Calculated properties

Within PET-OMat-S (machine-learned potential), GeC2As4 (Pn-3m) (remark: without LO-TO splitting) is found to have a highest zone-center phonon frequency of 1014 cm-1. Within r2SCAN+D3(BJ), Br4OOsRb (No. 12) is found to have a density of 5.513 g/cm³, a mean distance to the nearest neighbour of 2.449 Å, a lattice constant a of 13.01 Å, a lattice constant b of 3.711 Å, a lattice constant c of 8.069 Å and a β of the conventional cell of 109.0 °. CoNi4Si10 (No. 12) (-3% uniaxial strain along [001]) was studied in PET-OMat-S (machine-learned potential), where its energy relative to the unstrained cell equals 6.119 meV/atom and its uniaxial stress, positive in tension equals -5.116 GPa. AuMg4NiRh2 (No. 166) was studied in DFT (r2SCAN), where its formation energy equals -0.5 eV/atom. Within DFT (r2SCAN), F6InVZn (No. 149) (spins ferromagnetic) is found to have a net magnetic moment of 0.2 μB/atom. Within PET-OMat-S (machine-learned potential), InGaAl4N2As4 (C2/m) is found to have a shear modulus (Hill average) of 41.71 GPa, a Young's modulus (Hill average) of 108.8 GPa, a Poisson's ratio (Hill average) of 0.304, a longitudinal speed of sound in a polycrystal of 5.215 km/s, a transverse speed of sound in a polycrystal of 2.768 km/s and an elastic Debye temperature of 367.3 K. Within DFT (r2SCAN), GeNiRu3Si2Zr2 (No. 38) is found to have a calculated band gap of 0.0 eV. Au4Ti (No. 87) (+2% biaxial strain in the (001) plane) was studied in DFT-LDA, where its energy relative to the unstrained cell equals 4.552 meV/atom and its mean in-plane stress, positive in tension equals 2.169 GPa. Within DFT (PBEsol), C7Si5Ti2 (No. 160) (-1.5% biaxial strain in the (0001) plane) is found to have a hole mass (harmonic mean over directions) of 0.865 m_e, an energy relative to the unstrained cell of 7.660 meV/atom and a mean in-plane stress, positive in tension of -7.502 GPa. Within DFT (PBEsol), MgPbSSe (No. 160) (-2.4% uniaxial strain along [0001]) is found to have an energy relative to the unstrained cell of 3.036 meV/atom and a uniaxial stress, positive in tension of -1.700 GPa. AlFe2LaO6 (No. 123) was studied in optPBE-vdW, where its net magnetic moment equals 0.5 μB/atom. Y4AsSb2Se (Imma) (Imma order with 46% unlike pairs) was studied in hybrid DFT (HSE06), where its density of states within about 0.4 eV of the Fermi level equals 0.227 states/eV per atom. CMo3N5Ti3 (No. 156) was studied in PET-OMat-S (machine-learned potential), where its volume equals 10 Å³/atom. BiO2S3SbSr2 (No. 1) was studied in vdW-DF-C09, where its calculated band gap equals 1.2 eV. CHfSiW (No. 160) (at 5 GPa) was studied in DFT (PBEsol), where its mean Fermi velocity equals 3.900 10⁵ m/s. AsFeMn2 (No. 216) (+1% uniaxial strain along [111]) was studied in SevenNet-0 (machine-learned potential), where its volume equals 12 Å³/atom.